| compound | case | observed | theory | theoretical Eg (direct) [eV] |
|---|---|---|---|---|
| GaN (gallium nitride) | ε = +2.4% along [1-100], all other strain components zero | unstrained GaN (P63mc): band gap = 3.4 eV (bulk) | PBEsol | 1.707 |